DFT results

CaTeO3 in #4 was studied in HSE06 hybrid DFT, where its calculated bandgap equals 4.72 eV. CrAl7Bi4O18 in #3 was studied in r2SCAN meta-GGA, where its calculated bandgap equals 2.22 eV. BeCd3Se4 in #121 was studied in r2SCAN+rVV10, where its calculated bandgap equals 1.56 eV. Within DD-RSH-CAM with spin-orbit coupling, Al3AsSe3 in #8 is found to have a calculated bandgap of 2.38 eV.